First-principles data

Within r2SCAN+rVV10, LaVP2 (Pbcm) is found to have an atomic volume of 20.9 A^3/atom.
Y₂IrO₅ (C2/c) was studied in r2SCAN, where its magnetic moment per atom equals 0.00 μB per atom.
CoC₄ (P3̄m1) was studied in r2SCAN+rVV10, where its enthalpy of formation equals 0.17 eV per atom.
Mn7Ir (Fm-3m) was studied in r2SCAN, where its D_calc equals 8.60 g/cc, its energy relative to competing phases equals 20 meV atom⁻¹, its cohesive energy per atom equals 3.88 eV per atom and its electronic DOS g(E_F) equals 0.50 per eV per atom.
Within r2SCAN, Ti₂RhCu₂Ge₂Si₂ (Pmmn) is found to have a D_calc of 6.51 g/cc, an energy relative to competing phases of 130 meV atom⁻¹, a cohesive energy per atom of 4.82 eV per atom and an electronic DOS g(E_F) of 0.33 per eV per atom.
LiTa27O27 (P4/mmm) was studied in r2SCAN, where its D_calc equals 13.11 g/cc, its energy relative to competing phases equals 62 meV atom⁻¹, its cohesive energy per atom equals 7.45 eV per atom and its electronic DOS g(E_F) equals 0.29 per eV per atom.
Within r2SCAN, Ag₂NbSbO₆ (C2/m) is found to have an enthalpy of formation of -1.60 eV per atom.
Within r2SCAN+rVV10, AuTaWTe₅ (P2₁/m) is found to have a D_calc of 8.81 g/cc, an energy relative to competing phases of 55 meV atom⁻¹, a cohesive energy per atom of 4.30 eV per atom and an electronic DOS g(E_F) of 0.30 per eV per atom.
CuVO₃ (R3c) was studied in r2SCAN, where its D_calc equals 5.45 g/cc, its energy relative to competing phases equals 62 meV atom⁻¹ and its cohesive energy per atom equals 5.27 eV per atom.
Within r2SCAN+U, CuNiO₂ (I4₁/amd) is found to have an atomic volume of 9.6 A^3/atom.
Sn2NbSiS6 (P-1) was studied in r2SCAN+rVV10, where its calculated band gap equals 0.00 eV.
Ti₂V₅Ga (Fm3̄m) was studied in r2SCAN, where its enthalpy of formation equals -0.10 eV per atom.